DFT results

We ran HSE on P_O (site 4 of 6) in CdZn5O6 in P3m1 (P doping level: 16.7%) (remark: doubtful) and found that its net spin moment of the cell is 0.040 μB and its largest spin moment on one atom is 0.020 μB.
We ran GGA-PBE on a neutral Be-on-As antisite in K2Be2AsP in P-6m2 (24-atom cell, from the pure elements) and found that its formation energy is 4.67 eV.
We ran HSEsol on AlB2N3 in I-4m2 and found that its calculated widest gap near the Fermi level is 4.407 eV and its calculated gap between filled and empty levels is 4.407 eV.
We ran GGA-PBE on Mg6SeSTe4 in C2/m and found that its hole mass (harmonic mean over directions) is 0.474 m_e.
We ran HSE06@PBE on an atomically thin sheet of HfZrS4 in P2/m (2 monolayers) and found that its electron affinity is 4.93 eV.
We ran LDA on V_Sn^{0} in ZrSnTe in P4/nmm (cell size N_atoms = 24) and found that its mean outward shift of the defect site's first shell of neighbours is -0.074 Å and its largest shift of a host atom is 0.192 Å.
We ran GGA-PBEsol on the (010) face of CdZn3O4 in Cm (film thickness 5.0 Å) and found that its electron affinity is 4.65 eV.
When the (10-10) surface of wurtzite ZnO in P63mc (11.4 Å film) is calculated with GGA-PBE, the surface energy is 0.84 J/m².